Simulation summary

1. alpha-quartz SiO2, P_{O} defect, spin state with total moment 0 μB for defect charge +5 and 1 μB for defect charge +4: HSE06 hybrid DFT (remark: it has rearranged away from the named sites; an unsure charge correction; one vibration describes it poorly; such values missed their lab check) Huang Rhys factor (charge +5, from the geometry of charge +4) 39, effective phonon energy (charge +5, along the +5/+4 configuration coordinate) 40 meV, Huang Rhys factor (charge +4, from the geometry of charge +5) 120, effective phonon energy (charge +4, along the +5/+4 configuration coordinate) 23 meV, emission width at 0 K (electron capture at charge +5) 0.67 eV